Calculated properties

* rhombohedral lutetium gallium aluminum oxide (LuGaAl2O6) (R3, No. 146): SevenNet-0 (machine-learned potential) polycrystalline shear modulus in the Voigt-Reuss-Hill approximation 83.73 GPa, Hill Young's modulus E_H 217.5 GPa, elastic modulus C11 335.6 GPa, elastic modulus C12 152.9 GPa, elastic modulus C13 98.96 GPa, elastic modulus C33 271.9 GPa
* Pd3Ge (Pm-3m): PET-OMat-S (machine-learned potential) polycrystalline shear modulus in the Voigt-Reuss-Hill approximation 57.42 GPa, Hill Young's modulus E_H 154.8 GPa, elastic modulus C11 222.1 GPa, elastic modulus C12 143.0 GPa, elastic modulus C44 73.76 GPa, ν_VRH 0.348
* tetragonal zinc tin arsenide (P-4m2, No. 115): DFT-PBEsol polycrystalline shear modulus in the Voigt-Reuss-Hill approximation 31.38 GPa, Hill Young's modulus E_H 80.46 GPa, E − E(I-42d) 4.45 meV/atom, ν_VRH 0.282, longitudinal acoustic velocity (polycrystalline average) 4.322 km/s, shear sound speed (polycrystalline) 2.381 km/s [experimental value: ZnSnAs2 (I-42d): Young's modulus = 98 GPa, transverse speed of sound = 2.49 km/s]
* tetragonal Al5P4Bi (I-4, No. 82): PET-OMat-S (machine-learned potential) polycrystalline shear modulus in the Voigt-Reuss-Hill approximation 42.13 GPa, Hill Young's modulus E_H 105.4 GPa, elastic modulus C11 118.4 GPa, elastic modulus C12 41.01 GPa, elastic modulus C13 51.27 GPa, elastic modulus C33 110.6 GPa